Simulation summary

crystal  space group  functional  formation energy [eV per atom]
GdPd2Sn  Fm-3m  DFT (r2SCAN)  -0.8
ZrRuCl₈  P1̄, #2  r2SCAN+rVV10  -1.4
Gd₂Os₂Al  Cmmm, #65  DFT (PBE)  -0.2
CuVO4  Imma  r2SCAN+U  -1.6